{"formula": "CHNC/Ru(0001) adsorption system", "xc": "rev-vdW-DF2", "shortest interfacial C–Ru bond, adsorbate C to surface Ru [angstrom]": 2.00, "shortest interfacial N–Ru bond, adsorbate N to surface Ru [angstrom]": 2.21, "maximum C-N bond length within the adsorbate [angstrom]": 1.39, "C–H bond length in the adsorbate [angstrom]": 1.10}